When the reaction OH* → H* + O* on Co/Si-terminated CoSi(100) precovered with 15.4 Si per nm² (cell cross-section 1.17 nm^2) is calculated with optB88-vdW//rev-vdW-DF2 (remark: the same calculation in rev-vdW-DF2 missed its lab check on clean surfaces' barriers; the barrier may be too high, as the path starts above the reactants' lowest state; the surface itself rearranges), the transition-state energy relative to that on the clean surface, both referenced to the gas phase is -0.42 eV. We ran optB88-vdW//rev-vdW-DF2 on the reaction Ru(EtCp)2* → Ru(cyclo[C(CHCH3)CHCHCHCH])(EtCp)* + H* on Ru(0001) precovered with 7.5 NH per nm² (cell cross-section 1.59 nm^2) (remark: the same calculation in rev-vdW-DF2 missed its lab check on clean surfaces' barriers; it binds differently on the clean surface) and found that its transition-state energy relative to that on the clean surface, both referenced to the gas phase is 0.96 eV. We ran RPBE//rev-vdW-DF2 on the reaction MoO* → Mo* + O* on Mo(110) precovered with 10.7 O per nm² (1.12 nm² cell) (remark: the layer has a lower arrangement that the search missed; the saddle has no imaginary mode on a rigid slab; the layer rearranges into a higher form than its reference, and a lower one may exist) and found that its transition-state energy relative to that on the clean surface, both referenced to the gas phase is 2.03 eV. When the reaction RhCp(CO)2* → Rh(cyclo[CCHCHCHCH])(CO)2* + H* on Rh(111) precovered with 1.3 (Cp) per nm² (cell cross-section 1.57 nm^2) is calculated with r²SCAN+rVV10//rev-vdW-DF2 (remark: the same calculation in rev-vdW-DF2 missed its lab check on clean surfaces' barriers; the barrier may be too high, as the path starts above the reactants' lowest state; the slab's lower magnetic state isn't used; the clean surface's value is doubtful), the transition-state energy relative to that on the clean surface, both referenced to the gas phase is 0.05 eV. We ran r²SCAN+rVV10//rev-vdW-DF2 on the reaction (Cp)* → cyclo[CCHCHCHCH]* + H* on Si-terminated CoSi2(111) precovered with 2.0 Co(Cp) per nm² (cell cross-section 1.49 nm^2) (remark: the same calculation in rev-vdW-DF2 missed its lab check on clean surfaces' barriers; the clean surface's cell may differ in width) and found that its transition-state energy relative to that on the clean surface, both referenced to the gas phase is 0.02 eV. We ran RPBE//rev-vdW-DF2 on the reaction MoH2Cp2* → MoHCp2* + H* on Si-terminated tetragonal MoSi2(112) precovered with 15.7 Si per nm² (cell cross-section 1.65 nm^2) (remark: the barrier may be far too high, as the path may not begin at the reactant's lowest pose; the search may have missed a lower arrangement of the layer; the layer is metastable; the clean surface was searched harder than the layer; the clean surface's value is doubtful) and found that its transition-state energy relative to that on the clean surface, both referenced to the gas phase is 0.30 eV. When the reaction Ir(C2H4)2(Cp)* → Ir(cyclo[CCHCHCHCH])(C2H4)2* + H* on Ir(211) precovered with 5.5 H per nm² (cell cross-section 1.82 nm^2) is calculated with RPBE//rev-vdW-DF2 (remark: the clean surface's value is doubtful; it binds differently on the clean surface), the transition-state energy relative to that on the clean surface, both referenced to the gas phase is 1.92 eV. We ran r²SCAN+rVV10//rev-vdW-DF2 on the reaction Al(CH3CH(CH2)CH3)3* → Al(CH3CH(CH2)CH3)2* + CH3CH(CH2)CH3* on Al/Ni-terminated NiAl(110) precovered with 3.0 (Cp) per nm² (cell cross-section 1.64 nm^2) (remark: the same calculation in rev-vdW-DF2 missed its lab check on clean surfaces' barriers; the barrier may be too high, as the path starts above the reactants' lowest state; the saddle has no imaginary mode on a rigid slab; it binds differently on the clean surface) and found that its transition-state energy relative to that on the clean surface, both referenced to the gas phase is 2.01 eV. When Al(CH₃)₂Cl* dissociation to Al(CH₃)₂* + Cl* over N-precovered (10.9 nm⁻²), Al-terminated θ-CuAl₂(001) (cell cross-section 1.46 nm^2) is calculated with optB88-vdW//rev-vdW-DF2 (remark: the same calculation in rev-vdW-DF2 missed its lab check on clean surfaces' barriers; the surface itself rearranges; may include a further rebuilding of the surface; it binds differently on the clean surface), the transition-state energy relative to that on the clean surface, both referenced to the gas phase is -0.48 eV. We ran rev-vdW-DF2 on the reaction SiH3CH3* → CH3* + SiH3* on Si-terminated IrSi(011) (axes b < a < c) precovered with 3.2 (Cp) per nm² (1.57 nm² cell) (remark: this method missed its lab check on clean surfaces' barriers; only an estimate, as no saddle converged; the clean surface's cell may differ in width; it binds differently on the clean surface) and found that its transition-state energy relative to that on the clean surface, both referenced to the gas phase is 0.47 eV. When the reaction SiH2I2* → SiH2I* + I* on Si-terminated PtSi(011) (axes b < a < c) precovered with 6.3 Cl per nm² (1.58 nm² cell) is calculated with optB88-vdW//rev-vdW-DF2 (remark: the same calculation in rev-vdW-DF2 missed its lab check on clean surfaces' barriers; the barrier may be too high, as the path starts above the reactants' lowest state; the layer rearranges into a higher form than its reference, and a lower one may exist; it binds differently on the clean surface), the transition-state energy relative to that on the clean surface, both referenced to the gas phase is 1.73 eV. We ran RPBE//rev-vdW-DF2 on the reaction Ir(EtCp)(cod)* → Ir(cyclo[CH2CH2CHCHCH2CHCHCH])(EtCp)* + H* on Al/Ir-terminated IrAl(110) precovered with 4.5 Al per nm² (1.79 nm² cell, cod: 1,5-cyclooctadiene) (remark: it binds differently on the clean surface) and found that its transition-state energy relative to that on the clean surface, both referenced to the gas phase is -1.35 eV. When the reaction Ni(CH2CHCH2)(Cp)* → Ni(Cp)* + CH2CHCH2* on Ni/Si-terminated NiSi(111) precovered with 2.6 Si per nm² (cell cross-section 1.16 nm^2) is calculated with r²SCAN+rVV10//rev-vdW-DF2 (remark: the same calculation in rev-vdW-DF2 missed its lab check on clean surfaces' barriers; the clean surface was searched harder than the layer), the transition-state energy relative to that on the clean surface, both referenced to the gas phase is -0.01 eV. We ran optB88-vdW//rev-vdW-DF2 on the reaction SiH4* → SiH3* + H* on Si-terminated C54-TiSi2(111) precovered with 8.8 Si per nm² (1.36 nm² cell) (remark: the same calculation in rev-vdW-DF2 missed its lab check on clean surfaces' barriers; the clean surface's value is doubtful; it binds differently on the clean surface) and found that its transition-state energy relative to that on the clean surface, both referenced to the gas phase is 1.03 eV.